a (110)-oriented Y2NiZn surface (P4/mmm) (9.7 Å thick layer) was studied in r2SCAN, where its calculated energy band gap equals 0.00 eV. Within r2SCAN, a (110)-oriented La5Cu4Zn surface (P4/mmm) (10.2 Å thick layer) is found to have a ⟨dNN⟩ of 2.943 Å, a z_max − z_min of the slab's atomic positions of 8.019 Å and a minimum interatomic distance of 2.905 Å. Ti4N3 (I4/mmm) was studied in LDA (remark: doubtful: it includes the strain energy of another functional's geometry), where its formation energy per atom equals -2.01 eV/atom. Cd4SeTe3 (Amm2) was studied in r2SCAN, where its modulus of rigidity (Hill average) equals 14.32 GPa, its isotropic Young's modulus in the Voigt–Reuss–Hill (VRH) scheme equals 38.66 GPa, its isotropic Poisson ratio (VRH) equals 0.350, its polycrystalline longitudinal sound velocity equals 3.321 km s⁻¹, its transverse elastic wave velocity in the polycrystal equals 1.595 km s⁻¹ and its Debye temperature from elastic constants equals 165.4 K. A 2D sheet of CrS2 (R3m) (1 layer thick) was studied in r2SCAN+D3(BJ), where its ionisation energy equals 6.05 eV. RbTl3La2In2O8 (C2/m) was studied in r2SCAN, where its hole effective mass mh* harmonically averaged over directions equals 1.150 m0. Within PET-OMat-S (machine-learned potential), Mg8LaSb6 (R-3) is found to have a lowest optical-branch frequency at the BZ center (negative for an imaginary mode) of 51.31 cm^-1. Neutral interstitial N (N(i)) in Zr4C3P (R-3m) (32-atom supercell, referenced to the pure elements) was studied in HSE06 (remark: doubtful: it includes the strain energy of another functional's geometry), where its defect formation energy equals 1.94 eV. A Co-on-Ir substitution (Co(Ir)) in LaIrAl2 (R3m) (on 1 of 16 sublattice sites) was studied in PET-OMat-S (machine-learned potential), where its substitution energy E_sub equals 1.38 eV. Neutral antisite Zr on the Nb sublattice (Zr(Nb)) in Zr4NbN4 (I4/m) (calculated in a cell of 36 atoms) was studied in r2SCAN, where its DOS near EF (about ±0.4 eV) equals 0.341 states/eV per atom. Ca2Zn2AsPH2 (Cm) was studied in r2SCAN, where its D_calc equals 3.835 g/cc, its ⟨dNN⟩ equals 2.056 Å, its a equals 20.57 Å, its lattice parameter b equals 4.060 Å, its cell parameter along the c axis equals 7.034 Å and its cell angle beta (conventional cell) equals 110.0 degrees. Within HSE06, the (010) surface of MgCdZn3Te5 (Cm) (6.6 Å film) is found to have a calculated Eg (direct) of 2.649 eV. Within LDA, a Br-on-S substitution (Br(S)) (site 1 of 3) in Ge2Sb4S3Te5 (Cm) (on 1 of 9 sublattice sites) is found to have a calculated gap between the highest occupied and lowest unoccupied levels of 0.000 eV. Rb2AcLaS4 (P2/m) was studied in LDA, where its calculated largest spacing between adjacent energy levels near the Fermi level equals 2.532 eV and its calculated gap between the highest occupied and lowest unoccupied levels equals 2.532 eV. a (100)-oriented Ag3Te surface (I4/mmm) (8.5 Å thick layer) was studied in PBEsol, where its surface energy per unit area equals 0.64 J m-2. A 2D sheet of SnB2O3F2 (P31m) (1 layer thick) was studied in rVV10, where its ⟨dNN⟩ equals 1.516 Å, its distance between the outermost atomic planes equals 3.129 Å and its a equals 4.584 Å. A neutral Mn vacancy (V(Mn)) in Sr2MnZnO2S2 (Cm) (calculated in a cell of 32 atoms) was studied in r2SCAN, where its largest host-atom relaxation distance equals 0.366 Å. Within MACE-MPA-0 (machine-learned potential), Mo5Ag (P2/m) is found to have a lowest optical-branch frequency at the BZ center (negative for an imaginary mode) of 68.94 cm^-1. An In-on-Pd substitution (In(Pd)) (site 1 of 3) in Ca2Pd4ZnGe3 (P-4m2) (on 1 of 16 sublattice sites) was studied in rev-vdW-DF2, where its DOS near EF (about ±0.4 eV) equals 0.483 states/eV per atom. Within vdW-DF2, a neutral Ba vacancy (V(Ba)) (site 1 of 2) in Ba6PtAu2Zn (R3) (30-atom supercell, referenced to the pure elements) (remark: doubtful: it includes the strain energy of another functional's geometry) is found to have a defect formation energy of 1.32 eV. Sr substituting for K (site 1 of 2) in K4Ta3NbO12 (R-3m) (1 in 8) was studied in rMS-RPBEl (remark: doubtful: it includes the strain energy of another functional's geometry), where its substitution energy E_sub equals -2.28 eV. A neutral Cr vacancy in SrAgCrSe3 (P21/m) (24-atom cell) was studied in r2SCAN+rVV10 (remark: doubtful: the moment doesn't fit the electron count, so bands are partly filled on this k-mesh), where its net spin magnetization integrated over the cell equals 7.322 μB and its maximum site-projected spin moment equals 3.033 μB. Within HISS, a (0001)-oriented Sr3MnN3 surface (P63/m) (13.0 Å thick layer) is found to have a magnetization M of 0.17 μB per atom. Within HSE06, a (001)-oriented ZrTe2 surface (C2/m) (14.5 Å thick layer) is found to have a calculated energy band gap of 0.00 eV.